Computed values

When wurtzite GaN is calculated with PBEsol, the lattice constant a is 3.181 Å, the lattice constant c is 5.184 Å, the density is 6.120 g/cm³, the mean distance to the nearest neighbour is 1.945 Å and the mean distance from Ga to its 4 nearest neighbours is 1.947 Å. In the lab, it shows a = 3.19, c = 5.19 Å (wurtzite, 300 K) and a density of 6.095 g/cm³ (wurtzite, 300 K).

We ran PBEsol on In2PSb in P-4m2 and found that its lattice constant a is 4.372 Å and its lattice constant c is 6.227 Å.

When cubic HgTe in F-43m, cubic is calculated with PBEsol, the lattice constant a is 6.517 Å, the density is 7.876 g/cm³, the mean distance to the nearest neighbour is 2.822 Å and the shortest distance between two atoms is 2.822 Å. Experimentally, it has a = 6.444 Å (coloradoite) and a density of 8.081 g/cm³ (single crystal, 290 K).

We ran PBE+D3(BJ) on a Sb_S center (next to 3 Ta) in trigonal TaWS2Se2 in P3m1, trigonal (1 in 8) and found that its lattice constant a is 3.268 Å, its lattice constant c is 12.74 Å, its mean distance from the doped site to its 3 nearest neighbours is 2.871 Å and its change in volume per atom is 1.513 %.

We ran PBE on a Si_Bi center in trigonal GaAlSbBi in P3m1, trigonal (under +0.75% of biaxial strain in the (0001) plane (on the ordered crystal's own axes), 25% Si) and found that its lattice constant a is 4.494 Å, its lattice constant c is 7.165 Å, its mean distance from the doped site to its 4 nearest neighbours is 2.497 Å and its change in volume per atom is -2.304 %.

We ran PBE on a P_C center in rhombohedral Al2CS in R3m, rhombohedral (under -3.6% of biaxial strain in the (0001) plane (on the ordered crystal's own axes), 1 in 7) and found that its lattice constant a is 3.332 Å, its lattice constant c is 18.67 Å, its mean distance from the doped site to its 4 nearest neighbours is 2.274 Å and its change in volume per atom is 0.876 %.

We ran r2SCAN on an As_P center in trigonal Cs3P2Cl9 in P-3m1, trigonal (1 in 4) and found that its lattice constant a is 7.429 Å, its lattice constant c is 8.903 Å, its mean distance from the doped site to its 3 nearest neighbours is 2.386 Å and its change in volume per atom is 0.856 %.

We ran PBE on an Ag_Cu center in hexagonal Ru3Cu in P-6m2, hexagonal (11.1% Ag) and found that its lattice constant a is 2.707 Å, its lattice constant c is 8.621 Å, its mean distance from the doped site to its 12 nearest neighbours is 2.746 Å and its change in volume per atom is 1.009 %.

We ran PBEsol on Au3Mg2 in P-3m1 and found that its lattice constant a is 4.491 Å and its lattice constant c is 5.607 Å.

When tetragonal ordered Ba0.5Sr0.5NbO3 in P4/mmm, tetragonal is calculated with PBE, the lattice constant a is 4.097 Å and the lattice constant c is 8.169 Å.

When tetragonal KCu4Se3 in P4/mmm, tetragonal is calculated with r2SCAN, the lattice constant a is 3.970 Å and the lattice constant c is 9.864 Å. Measurements on KCu4Se3 (P4/mmm) find a = 4.019, c = 9.72 Å.

We ran PBE on hexagonal CaFI in P63/mmc, hexagonal and found that its lattice constant a is 5.524 Å, its lattice constant c is 8.562 Å, its density is 2.730 g/cm³, its mean distance to the nearest neighbour is 2.490 Å and its shortest distance between two atoms is 2.140 Å.